{"compound": "BaZrN₂", "space_group": "P4/nmm", "system": "Zr-site vacancy", "method": "r2SCAN with HSE06 band edges", "trap level E_t − E_v (-3/0) [eV]": 1.24, "trap depth E_c − E_t (-3/0) [eV]": 0.83}
{"compound": "BaAg₂SnSeS₃", "space_group": "P1", "system": "substitutional F impurity at the Se site", "method": "DFT-HSE06", "trap level E_t − E_v (-1/+1) [eV]": 0.48, "trap depth E_c − E_t (-1/+1) [eV]": 0.73}
{"compound": "half-Heusler TaPtGa", "system": "Ga-site vacancy", "method": "DFT-HSE06", "remark": "further charges may be stable", "trap level E_t − E_v (0/+1) [eV]": 0.66, "trap depth E_c − E_t (0/+1) [eV]": 0.97, "trap level E_t − E_v (-1/0) [eV]": 0.78, "trap depth E_c − E_t (-1/0) [eV]": 0.85, "trap level E_t − E_v (-2/-1) [eV]": 0.98, "trap depth E_c − E_t (-2/-1) [eV]": 0.65}
{"compound": "Hf3Ni4Bi4", "space_group": "I-42m", "system": "Hf vacancy, site 4d at 0 0.5 0.25", "method": "DFT-HSE06", "trap level E_t − E_v (-4/-3) [eV]": 0.53, "trap depth E_c − E_t (-4/-3) [eV]": 0.02}
{"compound": "Y₅ScN₆", "space_group": "C2/m", "system": "substitutional Co impurity at the Sc site", "method": "DFT-HSE06", "trap level E_t − E_v (-1/0) [eV]": 0.13, "trap depth E_c − E_t (-1/0) [eV]": 0.93}
{"compound": "rocksalt MgO", "system": "Cu interstitial defect", "method": "r2SCAN with HSE06 band edges", "remark": "further charges may be stable", "trap level E_t − E_v (+1/+2) [eV]": 1.22, "trap depth E_c − E_t (+1/+2) [eV]": 5.33}
{"compound": "Ba₄TiN₄", "space_group": "P1̄", "system": "substitutional Pm impurity at the Ba site, 2i position, fractional coordinates 0.21, 0.01, 0.06", "method": "r2SCAN with HSE06 band edges", "remark": "further charges may be stable; 4f levels left out", "trap level E_t − E_v (0/+1) [eV]": 1.66}
{"compound": "Ba3CdTa2O9", "space_group": "P-3m1", "system": "Cd vacancy", "method": "DFT-HSE06", "remark": "further charges may be stable", "trap level E_t − E_v (+2/+4) [eV]": 1.15, "trap depth E_c − E_t (+2/+4) [eV]": 3.95, "trap level E_t − E_v (-2/+2) [eV]": 1.22, "trap depth E_c − E_t (-2/+2) [eV]": 3.88}
{"compound": "Cu₂CdSiSe₃S", "space_group": "Cm", "system": "substitutional N impurity at the Se site, Wyckoff position 4b at (0.13, 0.22, 0.75)", "method": "DFT-HSE06", "remark": "further charges may be stable", "trap level E_t − E_v (-1/0) [eV]": 0.33, "trap depth E_c − E_t (-1/0) [eV]": 1.35}
{"compound": "BiTa₇O₁₉", "space_group": "P6̄c2", "system": "substitutional Ni impurity at the Ta site, 2c site (1/3, 2/3, 0)", "method": "r2SCAN with HSE06 band edges", "remark": "further charges may be stable", "trap level E_t − E_v (-1/+2) [eV]": 1.03, "trap depth E_c − E_t (-1/+2) [eV]": 3.39}
{"compound": "wurtzite ZnO", "space_group": "P6₃mc", "system": "substitutional Al impurity at the Zn site", "method": "DFT-HSE06", "remark": "further charges may be stable", "trap level E_t − E_v (0/+1) [eV]": 2.49, "expt.": "ZnO (wurtzite, P63mc): defect level below the conduction band = 53 meV (for Al, donor, Zn site)"}
{"compound": "3C-SiC", "system": "substitutional N impurity at the C site", "method": "r2SCAN with HSE06 band edges", "remark": "further charges may be stable", "trap level E_t − E_v (0/+1) [eV]": 2.19, "expt.": "SiC (3C, F-43m): defect level below the conduction band = 50 meV, or 0.05 eV (for N, donor, shallowest site)"}
{"compound": "FeSi₄As₄", "space_group": "P1", "system": "substitutional Sn impurity at the As site, site at 0.33 0.23 0.77, multiplicity 1, Wyckoff letter a", "method": "r2SCAN with HSE06 band edges", "trap level E_t − E_v (0/+1) [eV]": 0.63, "trap depth E_c − E_t (0/+1) [eV]": 1.12}
{"compound": "MgSn₅Te₆", "space_group": "C2/m", "system": "Te-site vacancy, 8j, frac. coords. 0.24 0.16 0.24", "method": "DFT-HSE06", "remark": "further charges may be stable", "trap level E_t − E_v (0/+2) [eV]": 0.19, "trap depth E_c − E_t (0/+2) [eV]": 0.19}
{"compound": "CdBeTe₂", "space_group": "I4̄2d", "system": "Te interstitial", "method": "r2SCAN+rVV10 with HSE06 band edges", "trap level E_t − E_v (-2/0) [eV]": 2.11, "trap depth E_c − E_t (-2/0) [eV]": 0.62}
{"compound": "TbBi₂O₄Br", "space_group": "P4/mmm", "system": "Tb-site vacancy", "method": "DD-RSH-CAM", "remark": "4f levels left out", "trap level E_t − E_v (+1/+2) [eV]": 0.50, "trap depth E_c − E_t (+1/+2) [eV]": 2.34}
{"compound": "melt-quenched amorphous Zr₀.₃₃₃₃O₀.₆₆₆₇", "system": "Pt interstitial defect, site average", "method": "DFT-HSE06", "remark": "this method failed its lab check; a learned potential made the glass", "trap level E_t − E_v (-1/0) [eV]": 4.55, "trap depth E_c − E_t (-1/0) [eV]": 0.66}
{"compound": "CaHfTi2O7", "space_group": "P-1", "system": "Ti vacancy, site 2i at 0.08 0.48 0.25", "method": "DFT-HSE06", "trap level E_t − E_v (0/+1) [eV]": 1.61, "trap depth E_c − E_t (0/+1) [eV]": 3.02, "trap level E_t − E_v (-1/0) [eV]": 1.84, "trap depth E_c − E_t (-1/0) [eV]": 2.79}
{"compound": "Sb₂TeSe₂", "space_group": "R3m", "system": "Sb interstitial", "method": "DFT-HSE06", "trap level E_t − E_v (+1/+3) [eV]": 0.53, "trap depth E_c − E_t (+1/+3) [eV]": 0.11}
{"compound": "Mg3WO6", "space_group": "R-3", "system": "W vacancy, site 3b at 0 0 0.5", "method": "r2SCAN with HSE06 band edges", "trap level E_t − E_v (+3/+4) [eV]": 1.07}
{"compound": "Al4CO4", "space_group": "Cmc21", "system": "Al on C's site", "method": "r2SCAN with HSE06 band edges", "remark": "further charges may be stable", "trap level E_t − E_v (-1/+1) [eV]": 3.51, "trap depth E_c − E_t (-1/+1) [eV]": 1.67}
{"compound": "Bi₇Ta₃O₁₈", "space_group": "P1", "system": "O interstitial", "method": "r2SCAN with HSE06 band edges", "remark": "further charges may be stable", "trap level E_t − E_v (-2/-1) [eV]": 0.88, "trap depth E_c − E_t (-2/-1) [eV]": 2.78}
{"compound": "Ca5Ge3O11", "space_group": "P-1", "system": "Sb on Ge's site, site 2i at 0.21 0.21 0.02", "method": "DD-RSH-CAM", "trap level E_t − E_v (-1/+1) [eV]": 4.72, "trap depth E_c − E_t (-1/+1) [eV]": 2.43}
{"compound": "orthorhombic Ca₂Sn", "system": "Sn-site vacancy", "method": "DFT-HSE06", "remark": "further charges may be stable", "trap level E_t − E_v (+1/+2) [eV]": 0.12, "trap depth E_c − E_t (+1/+2) [eV]": 0.28, "trap level E_t − E_v (0/+1) [eV]": 0.35, "trap depth E_c − E_t (0/+1) [eV]": 0.04}